With SCAN, we obtain for cubic V-Fe-W compound V₄FeW₃ [#229] (remark: doubtful: it includes the strain energy of another functional's geometry) an energy of formation of -0.1 eV/atom. With DFT-HSE06, we obtain for orthorhombic RbKLiTiOF₅ [#44] an energy of formation of -3.2 eV/atom. Calculations on hexagonal lanthanum platinum palladium phosphide La₂PtPdP₂ [#187] with PET-OMat-S (machine-learned potential) yield an energy of formation of -1.4 eV/atom. Calculations on tetragonal Ti-V compound TiV₃ [#129] with DFT-HSE06 yield an energy of formation of 0.0 eV/atom. Calculations on tetragonal K₄OBrI [#107] with DFT-HSE06 yield an energy of formation of -1.5 eV/atom. With DFT-PBEsol, we obtain for trigonal Al₂BPAs₂ [#156] an energy of formation of -0.1 eV/atom. Calculations on Mg3Se2Te [Imm2] with DFT-r2SCAN yield an energy of formation of -1.3 eV/atom. With DFT-PBEsol, we obtain for rhombohedral indium gallium arsenide In₄Ga₃As₇ [#160] an energy of formation of -0.2 eV/atom.